Task: estimate the AM05 result for KRhS$_2$ (space group P-3m1).
Answer: theoretical smallest direct gap 1.238 eV

Task: estimate the r2SCAN-L result for Al$_2$NP (space group Pmn2$_1$).
Answer: theoretical smallest direct gap 0.584 eV

Q: What does r²SCAN give for LaMoN$_3$ (space group Ama2)?
A: The theoretical smallest direct gap is 1.272 eV.

Task: estimate the GAM result for KGaH$_4$ (space group F-43m).
Answer: theoretical smallest direct gap 4.819 eV

Task: estimate the MS0 result for Sr2AuAs (space group Fm-3m) (on the lattice of Ba2AuAs).
Answer: theoretical smallest direct gap 0.822 eV

Q: What does B3LYP give for wolframite-type GaTaO$_4$ ((001) biaxial strain, ε = -2.4%)?
A: The theoretical smallest direct gap is 5.575 eV, the elastic strain energy is 15.03 meV/atom and the average of the two in-plane principal stresses (tension taken as positive) is -9.603 GPa.

Task: estimate the HSE06 result for K2TlTaSe4 (space group I-42m) (-3.6% biaxial strain in the (001) plane, other dimensions held).
Answer: theoretical smallest direct gap 2.838 eV

Q: What does TASK give for InSb?
A: The theoretical smallest direct gap is 0.361 eV.
In experiments on it, the band gap is 0.18 eV (sphalerite, at Γ).

Q: What does r²SCAN give for Lu$_5$TlWO$_{12}$ (space group P1)?
A: The theoretical smallest direct gap is 2.846 eV.

Q: What does PBEsol+D3(BJ) give for Nowotny–Juza LiZnP?
A: The theoretical smallest direct gap is 1.502 eV.

Q: What does DD-RSH-CAM give for MgY$_4$Se$_7$ (space group Cm) (+3% axial strain in the [010] direction)?
A: The theoretical smallest direct gap is 2.263 eV.

Q: What does PBEsol give for zircon-type LuPO$_4$ (space group I4$_1$/amd)?
A: The theoretical smallest direct gap is 5.978 eV.
As measured, it has a band gap of 8.27 eV (approximate).